First-principles data

At the vdW-DF-cx level, rhombohedral TiNbCSi [R3m] (with the lattice vectors of HfNbCSi) shows a density of states N(E) averaged over approximately E_F ± 0.2 eV of 0.767 states/eV per atom and a mean Fermi speed of 3.204 10⁵ m/s. At the revPBE level, monoclinic Ag2CuSn [P2_1/m] (under biaxial strain of +2% in the (001) plane) shows a density of states N(E) averaged over approximately E_F ± 0.2 eV of 0.253 states/eV per atom. According to vdW-DF-cx, tetragonal K2PdF4 [I4/mmm] (with the lattice vectors of K2NiF4) has a density of states N(E) averaged over approximately E_F ± 0.2 eV of 0.255 states/eV per atom. According to DFT (PBEsol), SnSi3CGe3 [Pm] has a density of states N(E) averaged over approximately E_F ± 0.2 eV of 0.171 states/eV per atom. According to DFT (PBEsol), orthorhombic SnHgSeTe [Pmm2] (uniaxial strain ∥ [010]: +4.5%, transverse dimensions constant) has a density of states N(E) averaged over approximately E_F ± 0.2 eV of 0.236 states/eV per atom, a mean Fermi speed of 6.944 10⁵ m/s, an energy difference ΔE with respect to the unstrained lattice of 16.01 meV/atom and a uniaxial stress σ (positive in tension) of 4.045 GPa. At the DFT (PBEsol) level, rhombohedral Ga3AlBi4 [R3m] shows a density of states N(E) averaged over approximately E_F ± 0.2 eV of 0.077 states/eV per atom. At the PBE+D3(BJ) level, trigonal WNbS3Se [P3m1] shows a density of states N(E) averaged over approximately E_F ± 0.2 eV of 0.454 states/eV per atom. At the r²SCAN+rVV10 level, a sheet of HfVSe2Te2 shows a density of states N(E) averaged over approximately E_F ± 0.2 eV of 0.345 states/eV per atom, a degree of spin polarisation around E_F of 57.11 % and a largest atomic spin magnetic moment of 1.707 μB. At the DFT (LDA) level, cubic PtSe [Fm-3m] shows a density of states N(E) averaged over approximately E_F ± 0.2 eV of 0.506 states/eV per atom and a mean Fermi speed of 10.85 10⁵ m/s. At the DFT (PBEsol) level, hexagonal ZrN [P-6m2] shows a density of states N(E) averaged over approximately E_F ± 0.2 eV of 0.741 states/eV per atom and an energy relative to the P63/mmc phase of 353.1 meV/atom. According to DFT (PBEsol), orthorhombic TaMn3Zn4 [Cmmm] ((100) plane strained biaxially by +1.5%, remaining dimensions unchanged) has a density of states N(E) averaged over approximately E_F ± 0.2 eV of 0.650 states/eV per atom, a degree of spin polarisation around E_F of -17.54 %, a largest atomic spin magnetic moment of 2.938 μB, an energy difference ΔE with respect to the unstrained lattice of 4.707 meV/atom and an average in-plane stress (tensile positive) of 3.974 GPa. According to DFT (r2SCAN), trigonal HfMoCO [P3m1] (with the lattice vectors of HfMoCN) has a density of states N(E) averaged over approximately E_F ± 0.2 eV of 0.377 states/eV per atom and a mean Fermi speed of 2.429 10⁵ m/s.